Calculations on Zn incorporated on the Sn sublattice (Zn_Sn) in HfPd₉Sn₂ in No. 123 (1 of 4 replaced) with MACE-MPA-0 (machine-learned potential) yield a ΔE_sub of 0.63 eV.
With AM05, we obtain for the neutral Cs vacancy (V_Cs) in CsNa₂SbSe₄ in No. 121 (32-atom supercell, elemental reference states) (remark: doubtful: it includes the strain energy of another functional's geometry) a defect formation energy of 4.14 eV.
With PBEsol, we obtain for Cl incorporated on the C sublattice (Cl_C) (next to 3 Cr and 3 Ti) in TiCr₃C₂Si₂ in No. 156 (1 of 8 replaced) (remark: doubtful) a cell spin magnetic moment of 2.566 μ_B.
With r²SCAN, we obtain for the neutral Zr vacancy (V_Zr) (4-fold site) in Zr₃Ge in No. 1 (32-atom supercell) an average displacement of first-nearest-neighbor atoms away from the defect site of -0.031 Å and a largest atomic shift in the host crystal of 0.140 Å.
Calculations on hexagonal VB₂ (101̄1) (15.6 Å thick layer) with LDA yield a density of states within about 0.2 eV of the Fermi energy of 0.386 states/eV per atom.
Calculations on neutral interstitial Ba (Baᵢ) in Ba₂Ag₃ZnAl₄ in No. 115 (30-atom supercell, elemental reference states) with PBEsol yield a defect formation energy of 2.08 eV.
With HSE06, we obtain for Ca5Zn4Ge in P4/mmm a calculated band gap of 0.00 eV.
Calculations on RaN₂ (010) in No. 15 (6.7 Å thick layer) with rMS-RPBEl (remark: doubtful: it includes the strain energy of another functional's geometry) yield a surface energy per unit area of 0.39 J/m^2.
Calculations on Zn incorporated on the Ga sublattice (Zn_Ga) in Sr₅Ga₂Bi in No. 69 (1 of 8 replaced) with HSE06 (remark: doubtful: the average over energy may be far from the value at the Fermi level itself, and can even change the other way) yield a density of states within about 0.4 eV of the Fermi energy of 0.660 states/eV per atom.
Calculations on Al incorporated on the Pt sublattice (Al_Pt) (site 5 of 5) in TaPt₁₄Cu in No. 123 (dopant: Al, 3.57%) with r2SCAN+SOC yield a density of states within about 0.4 eV of the Fermi energy of 0.852 states/eV per atom.
With PET-MAD-S 1.6 (machine-learned potential), we obtain for Mg₄PtSn in No. 166 an elastic constant C44 of 20.35 GPa and a Hill-averaged Poisson ratio of 0.308.
With HSE06, we obtain for the (110) surface of Pd8Al2Sb in C2/m (11.6 Å film) a calculated band gap of 0.00 eV.
With PBEsol, we obtain for a neutral Ru antisite on the Al site (Ru_Al) (site 2 of 3) in Ru₂CoNi₂Al₃ in No. 160 (32-atom supercell, elemental reference states) a defect formation energy of 2.81 eV.
Calculations on Ge incorporated on the Si sublattice (Ge_Si) in Hf₄SiN₂ in No. 63 (1 of 4 replaced) with r²SCAN yield an a-axis lattice constant of 3.377 Å, a cell length b of 10.82 Å, a lattice constant c of 11.29 Å, a mean dopant–neighbour distance over the 6 closest atoms of 2.673 Å and a relative change in mean atomic volume of 0.406 %.
Calculations on the neutral Ni vacancy (V_Ni) in NbNiCuAl in No. 216 (32-atom supercell) with r2SCAN+rVV10 yield a density of states within about 0.4 eV of the Fermi energy of 0.503 states/eV per atom.
Calculations on InGa₂BAs₄ (010) in No. 8 (7.8 Å thick layer) with HSE03 yield an ionization potential of 5.30 eV.
Calculations on the neutral Zr vacancy (V_Zr) in Sc₂ZrAl₆ in No. 191 (54-atom supercell) with HISS yield a density of states within about 0.4 eV of the Fermi energy of 0.286 states/eV per atom.
With PBEsol, we obtain for ordered Cs₂Te₂.₅Se₀.₅ in No. 8 a CBM effective mass of 0.37 m_0.
Calculations on Ir incorporated on the Ru sublattice (Ir_Ru) (site 1 of 2) in Ba₄LaRu₃O₁₂ in No. 166 (1 of 6 replaced) with PBEsol (remark: not the ground state) yield a density of states within about 0.4 eV of the Fermi energy of 0.413 states/eV per atom, a spin polarisation in the vicinity of the Fermi level of -29.66 %, a cell spin magnetic moment of 8.766 μ_B and a maximum atom-resolved spin moment of 1.015 μ_B.
Calculations on the (001) surface of SnGe3 in Cmcm (4.2 Å film, hydrogen-capped) with HSE06 yield an ionization potential of 5.23 eV.
With HSE03, we obtain for the (010) surface of Sc5HfN6 in C2/m (14.2 Å film) a density of states within about 0.2 eV of the Fermi energy of 0.173 states/eV per atom.
Calculations on W₄Mo₄Cr (010) in No. 69 (14.0 Å thick layer) with vdW-DF-C09 yield a vacuum work function of 4.00 eV.
With LAK, we obtain for As substituting for S (next to 4 Mg) in Mg3Cd3S2Se4 in P3m1 (1 in 8) (remark: doubtful: it includes the strain energy of another functional's geometry) a ΔE_sub of 3.33 eV.
Calculations on Cu₂HgIn₂S₅ in No. 8 with MACE-MPA-0 (machine-learned potential) yield a G_Hill of 20.35 GPa, an E_VRH of 54.61 GPa, a Hill-averaged Poisson ratio of 0.342, a polycrystalline P-wave velocity of 4.040 km/s, a vt (polycrystal) of 1.980 km/s and a Debye temperature derived from elastic moduli of 232.9 K.